PET-OMat-S (machine-learned potential) gives FeCdSn2SbAs3 (Cm) (remark: not the ground state; without LO-TO splitting) an ω_max(Γ) of 253 cm⁻¹.
TASK predicts that InGa2AlSb4 (I-4) has a direction-averaged hole mass m_h (harmonic mean) of 0.126 m₀.
DFT-PBEsol predicts that BaRuAsO6 (P312) (remark: not the ground state; without LO-TO splitting) has an ω_max(Γ) of 685 cm⁻¹.
r²SCAN+D3(BJ) predicts that CuAgSe4O10 (P-1) has a total magnetic moment per atom of 0.00 μ_B/atom.
DFT-PBEsol gives Na2KPS4 (I-42m) a lowest zone-center optical phonon frequency (negative if imaginary) of 63.88 cm⁻¹, an average electronic part of the relative permittivity of 3.718, an orientationally averaged refractive index in the long-wavelength limit of 1.928 and an extraordinary minus ordinary refractive index of 0.000.
rev-vdW-DF2 predicts that Ta2ZnAl (Amm2) (+3% biaxial strain in the (001) plane) has a D(E) averaged from about 0.2 eV below to about 0.2 eV above E_F of 0.492 states/eV per atom and a ⟨v_F⟩ of 3.751 10⁵ m/s.
HISS gives In3GaAl2Sb6 (Pmm2) a conduction-band effective mass of 0.07 m₀.
hybrid DFT (HSE06) predicts that Nb2WMo9 (Immm) (remark: doubtful) has a NbMo3–WMo3 mixing energy (Immm endmembers as reference) of -4.668 meV/atom.
DFT (r2SCAN) predicts that Hf3W2 (R-3m) has a theoretical density of 15.50 g/cm3, a mean NN distance of 2.754 Å, a length of lattice vector a of 4.767 Å, a cell length c of 14.75 Å and an average nearest-neighbor distance at the 14-coordinate Hf site of 3.128 Å.
hybrid DFT (HSE06) predicts that CuPb2As3 (Cc) has an atomic volume of 27.4 Å3/atom.
DFT (r2SCAN) predicts that In2PAs (P3m1) has an atomic volume of 27.1 Å3/atom.
rVV10 predicts that bismuth bromide (C2/m) ((001) biaxial strain, ε = -0.5%) (remark: without LO-TO splitting) has an ω_max(Γ) of 159 cm⁻¹.
DFT (LDA) predicts that Sn3Ge2Si3 (P3m1) (at 1 GPa) has a calculated bandgap energy of 0.00 eV.
hybrid DFT (HSE06) gives LaNiGe (P-6m2) an atomic volume of 21.2 Å3/atom.
PET-OMat-S (machine-learned potential) gives Hg2Zn4S5Se (R3m) ((0001) biaxial strain, ε = -1%) an atomic volume of 22.6 Å3/atom.
r²SCAN+D3(BJ) gives Zr2PdGa (P4/mmm) an enthalpy of formation of -0.62 eV atom⁻¹.
hybrid DFT (HSE06) gives IrAlS (Pmn21) (fixed IrGaS cell) a calculated bandgap energy of 1.23 eV.
B3LYP gives ScYO3 (P21/m) an atomic volume of 14.7 Å3/atom.
DFT-PBEsol gives CaMgS2 (P4/mmm) a direction-averaged hole mass m_h (harmonic mean) of 0.441 m₀, a Hill shear modulus of 45.72 GPa, a modulus of elasticity (Hill average) of 112.0 GPa, a relative energy vs. the R-3m polymorph of 45.05 meV/atom and a VRH Poisson's ratio of 0.225.
DFT-PBEsol predicts that ScTa2Ga4 (I4/mmm) has a bulk modulus of 138 GPa.
hybrid DFT (HSE06) predicts that La2RhZnC (P4/mmm) has a lowest zone-center optical phonon frequency (negative if imaginary) of 31.74 cm⁻¹.
DFT (r2SCAN) gives PdZn (C2/m) a theoretical density of 10.10 g/cm3, a mean NN distance of 2.612 Å, a length of lattice vector a of 9.388 Å, a lattice parameter b of 2.856 Å, a cell length c of 4.399 Å and a cell angle beta (conventional cell) of 106.8 °.
DFT-PBEsol predicts that Re2CoAl3 (P4/mmm) has an atomic volume of 13.1 Å3/atom.
HSE06+BSE gives Mg4ZnO5 (I4/m) a real part of the complex refractive index at 589 nm with excitonic effects of 1.858.